Simulation summary

formula	symmetry	method	result
Ag5PdF8	I-4	r²SCAN	mean Bader basin volume (Ag) 16.3 Å³; mean Bader basin volume (Pd) 14.9 Å³; mean Bader basin volume (F) 11.3 Å³
PbCeCuSe4	P2_1/m	r²SCAN	mean Bader basin volume (Pb) 25.4 Å³; mean Bader basin volume (Ce) 19.8 Å³; mean Bader basin volume (Cu) 13.5 Å³; mean Bader basin volume (Se) 28.8 Å³
C16H20N2OS	P-1	r2SCAN+rVV10	mean Bader basin volume (C) 9.5 Å³; mean Bader basin volume (H) 6.7 Å³; mean Bader basin volume (O) 18.4 Å³; mean Bader basin volume (N) 14.2 Å³; mean Bader basin volume (S) 25.3 Å³
Co3Al2Si	P4/mmm	r²SCAN	mean Bader basin volume (Co) 15.3 Å³; mean Bader basin volume (Al) 4.9 Å³; mean Bader basin volume (Si) 10.4 Å³
CsNa4Au3F12	Im-3	r²SCAN	mean Bader basin volume (Cs) 30.1 Å³; mean Bader basin volume (Na) 8.0 Å³; mean Bader basin volume (Au) 19.5 Å³; mean Bader basin volume (F) 14.7 Å³
YMg3Pd4	P4/mmm	r²SCAN	mean Bader basin volume (Y) 14.2 Å³; mean Bader basin volume (Mg) 5.9 Å³; mean Bader basin volume (Pd) 26.7 Å³
Cs2Rb3TlBr6	C2/m	r2SCAN+rVV10	mean Bader basin volume (Cs) 39.8 Å³; mean Bader basin volume (Rb) 29.8 Å³; mean Bader basin volume (Tl) 35.9 Å³; mean Bader basin volume (Br) 47.2 Å³
YNi12B6	R-3m	r²SCAN	mean Bader basin volume (Y) 14.7 Å³; mean Bader basin volume (Ni) 10.5 Å³; mean Bader basin volume (B) 7.8 Å³
CuAl3Se5	P1	r²SCAN	mean Bader basin volume (Cu) 15.5 Å³; mean Bader basin volume (Al) 6.4 Å³; mean Bader basin volume (Se) 35.2 Å³
Ca3IrZn2	Pnma	r²SCAN	mean Bader basin volume (Ca) 16.5 Å³; mean Bader basin volume (Ir) 34.6 Å³; mean Bader basin volume (Zn) 34.4 Å³
Cs2PbTeSe	P2_1/m	r2SCAN+rVV10	mean Bader basin volume (Cs) 41.0 Å³; mean Bader basin volume (Pb) 31.6 Å³; mean Bader basin volume (Te) 55.4 Å³; mean Bader basin volume (Se) 45.1 Å³
LaMgCd2	Fm-3m	r²SCAN	mean Bader basin volume (La) 24.4 Å³; mean Bader basin volume (Mg) 9.3 Å³; mean Bader basin volume (Cd) 34.2 Å³
K2InCl3	Pmmn	r2SCAN+rVV10	mean Bader basin volume (K) 21.3 Å³; mean Bader basin volume (In) 32.1 Å³; mean Bader basin volume (Cl) 35.8 Å³
LaRh2Sn	Pmmn	r²SCAN	mean Bader basin volume (La) 21.9 Å³; mean Bader basin volume (Rh) 21.5 Å³; mean Bader basin volume (Sn) 21.8 Å³
Sr3Ca12Zn	P4/mmm	r²SCAN	mean Bader basin volume (Sr) 32.7 Å³; mean Bader basin volume (Ca) 43.2 Å³; mean Bader basin volume (Zn) 65.2 Å³
RbAg3Cd(CN)6	P312	r²SCAN	mean Bader basin volume (Rb) 27.7 Å³; mean Bader basin volume (Ag) 25.9 Å³; mean Bader basin volume (Cd) 14.9 Å³; mean Bader basin volume (C) 14.1 Å³; mean Bader basin volume (N) 21.3 Å³
MgRh2Al	P4/mmm	r²SCAN	mean Bader basin volume (Mg) 5.0 Å³; mean Bader basin volume (Rh) 22.6 Å³; mean Bader basin volume (Al) 5.3 Å³
langbeinite-type K2Mg2Be3F12	-	r²SCAN	mean Bader basin volume (K) 20.9 Å³; mean Bader basin volume (Mg) 4.4 Å³; mean Bader basin volume (Be) 1.3 Å³; mean Bader basin volume (F) 15.4 Å³
NaPbCrCl6	P-31c	r2SCAN+U+rVV10	mean Bader basin volume (Na) 9.7 Å³; mean Bader basin volume (Pb) 24.5 Å³; mean Bader basin volume (Cr) 9.2 Å³; mean Bader basin volume (Cl) 30.6 Å³
C6H3Ag2ClO4S	P2_1/c	r2SCAN+rVV10	mean Bader basin volume (Ag) 18.8 Å³; mean Bader basin volume (H) 5.8 Å³; mean Bader basin volume (C) 9.7 Å³; mean Bader basin volume (O) 13.5 Å³; mean Bader basin volume (S) 5.1 Å³; mean Bader basin volume (Cl) 31.6 Å³
Ni3Rh2Cu	Fddd	r²SCAN	mean Bader basin volume (Ni) 10.7 Å³; mean Bader basin volume (Rh) 14.5 Å³; mean Bader basin volume (Cu) 10.6 Å³
CoRuAsO6	P-31c	r2SCAN+U	mean Bader basin volume (Co) 9.4 Å³; mean Bader basin volume (Ru) 9.9 Å³; mean Bader basin volume (As) 5.9 Å³; mean Bader basin volume (O) 11.4 Å³
Mg17Al11Sn	Cm	r²SCAN	mean Bader basin volume (Mg) 8.5 Å³; mean Bader basin volume (Al) 35.7 Å³; mean Bader basin volume (Sn) 43.8 Å³
Ba2Pd5Ge3	Ibam	r²SCAN	mean Bader basin volume (Ba) 24.4 Å³; mean Bader basin volume (Pd) 21.5 Å³; mean Bader basin volume (Ge) 18.4 Å³